First-principles data

| compound | method | Zr-N distance (new bond, first product) [Å] | MBO(Zr–N) for the new bond in the first product | charge on Zr in the first product from Hirshfeld population analysis [e] | Al-Cl distance (new bond, second product) [Å] | Mayer bond order between the newly bonded Al and Cl atoms in the second product | Hirshfeld charge at the Al center of the second product [e] |
|---|---|---|---|---|---|---|---|
| reaction in which gaseous ZrCl4 and Al(N(CH3)2)3 swap ligands to produce gaseous Zr(N(CH3)2)Cl3 and Al(N(CH3)2)2Cl | ωB97X-D3(BJ) | 1.97 | 1.11 | 0.63 | 2.10 | 1.13 | 0.57 |